Simulation summary

According to HSE06, the (11-20) surface of SrAl2H2 (space group P-3m1) (9.0 Å film) has a calculated energy band gap of 0.00 eV.

At the AM05 level, orthorhombic MnFe3PtNi3 (space group Imm2, #44) shows a density of electronic states g(E) within roughly 0.4 eV on either side of the Fermi level of 1.104 states/eV per atom, a spin polarisation in the vicinity of the Fermi level of -0.85 % and a largest single-site spin moment (m_max) of 2.644 Bohr magnetons.

According to PBEsol, Sc2GeSe (space group P4/mmm) has a cell volume per atom of 19.9 Å^3/atom.

According to optB86b-vdW, a Co atom occupying an Ir lattice site in cubic IrSn2 (space group Fm-3m, #225) (sublattice concentration 1/8) has a density of electronic states g(E) within roughly 0.4 eV on either side of the Fermi level of 0.471 states/eV per atom.